SnAuTb3S7 (P6_3) | r²SCAN | hydrostatic piezoelectric charge coefficient: 11.1 pC/N | minimum principal piezoelectric strain coefficient for a field along the polar axis: -10.3 pC/N | maximum shear piezoelectric coefficient: 33.6 pC/N | k²_max (thickness-shear mode): 11.3 %